{"formula": "wurtzite-stannite copper magnesium tin sulfide", "case": "temperature: 300, bands: hse06, carriers: holes, doping: 19", "xc": "AMSET (r2SCAN's bands fitted to HSE06's, with spin-orbit coupling)", "hole mobility at 300 K (AMSET) [cm²/Vs]": 35.7, "μh (AMSET, 300 K, second-best axis) [cm²/Vs]": 22, "relative contribution of polar optical phonons to hole scattering in the pure crystal at 300 K [%]": 89, "intrinsic hole–polar-phonon scattering rate at 300 K [per ps]": 37.4, "hole drift mobility μ computed using AMSET at a carrier density of 10¹⁹ cm⁻³ and 300 K [cm²/Vs]": 23, "AMSET electrical conductivity at 300 K for a hole concentration of 10¹⁹ cm⁻³ [S/cm]": 37}